| compound | symmetry | system | theory | remark | largest span of ³¹P's shielding [ppm] |
|---|---|---|---|---|---|
| Ca3AsP | #161 | element: P | DFT-PBEsol | with PBEsol standing in | 120 |